Simulation summary

* orthorhombic Cu2GeSe3 (space group Imm2), Pb-on-Ge substitution, 1 of 5 replaced: r2SCAN+rVV10 near-Fermi-level density of states (DOS, window half-width ≈ 0.4 eV) 0.243 states/eV per atom